Crystal & Space group & System & Functional & Strain energy Es [meV per atom] & Mean biaxial stress (tension positive) [GPa] \\
\hline
cinnabar-type HgO & - & ε_biax = +0.75% in the (0001) plane & DFT (LDA) & 0.331 & 0.444 \\
Fe3Co2Pd5 & C2/m & -0.8% biaxial strain in the (100) plane & SevenNet-l3i5 (machine-learned potential) & 1.603 & -2.368 \\